| Compound | Space group | Case | Method | Remark | Result | experiment |
|---|---|---|---|---|---|---|
| LaYP2 | R-3m | (11-20) surface, 10.2 Å film | r2SCAN+SOC | - | electron work function 3.53 eV | - |
| Nb₂CuCS₂ | P3m1, #156 | W_Nb center (3-fold site), 1/8 substitution | DFT-LDA | doubtful: it includes the strain energy of another functional's geometry | ΔE_sub 1.74 eV | - |
| Pu₂BiSb | P4/mmm, #123 | - | BEEF-vdW | - | N(E) within ~0.4 eV of EF 3.307 states/eV per atom; spin polarisation of the electronic states near the Fermi level 89.09 %; maximum site-projected spin moment 5.184 μB; excess enthalpy over a mechanical mixture of Fm3̄m PuBi and Fm3̄m PuSb 7.716 meV per atom | - |
| Hf₂Zr₅C₇ | R3̄m, #166 | V_C (q = 0) center (site 2 of 4), 42-atom cell, μi = μi(pure element) | GGA-PBEsol | - | energy of formation 0.92 eV | - |
| HfSnPtSe6 | Cm | sheet, 2 layers | DFT-LDA | - | CBM depth below vacuum 5.05 eV | - |
| LiCu3AgZn4 | Imm2 | - | HSE06 hybrid DFT | - | ΔEf -0.09 eV/atom | - |
| RuPdGaAl | F4̄3m, #216 | Si_Ga center, 1/8 substitution | r2SCAN meta-GGA | - | ΔE_sub 0.32 eV | - |
| (001) TaNbGe surface | Pnma, #62 | thickness t = 16.9 Å | r2SCAN meta-GGA | - | N(E) within ~0.2 eV of EF 0.474 states/eV per atom | - |
| RuAsSe | P2₁, #4 | - | r2SCAN meta-GGA | - | lattice constant a 6.120 Å; b 6.089 Å; lattice constant c 6.200 Å; mass density 7.961 g/cm3; mean distance to the closest neighbouring atom 2.433 Å; interaxial angle β in the conventional cell 113.0 deg | RuAsSe (arsenopyrite type, P21/c): density 8.11 g/cm³ (298 K, X-ray density) |
| HfFeP | Pnma, #62 | S_P center, 1/8 substitution | optB86b-vdW | - | N(E) within ~0.4 eV of EF 0.666 states/eV per atom | - |
| As₃Se₄ | R3̄m, #166 | - | r2SCAN+D3(BJ) | - | volume 22.6 Å^3/atom | - |
| ZrVO4F | C2/m | neutral F vacancy, 28-atom cell, from the pure elements | MS-B86bl | doubtful: it includes the strain energy of another functional's geometry | energy of formation 3.56 eV | - |
| ZrGeO4 | I41/a | Re substituting for Ge, 1 in 8 | r2SCAN+D3(BJ) | - | calculated largest Eg near the Fermi energy 2.642 eV; calculated energy of the lowest unoccupied state relative to the highest occupied state 0.537 eV | - |
| MoWIr₂Rh₆Ni₆ | I4̄2m, #121 | - | MACE-MPA-0 (machine-learned potential) | - | bulk modulus K 257 GPa | - |
| praseodymium cuprate (Pr₂CuO₄) | I4/mmm, #139 | - | HSE06 hybrid DFT | - | net magnetization 0.53 μB per atom | - |
| ilmenite-type calcium tin oxide | - | Nb_Sn center, 1/8 substitution | r2SCAN meta-GGA | - | total spin moment per cell 1 μB; maximum site-projected spin moment 0.484 μB | - |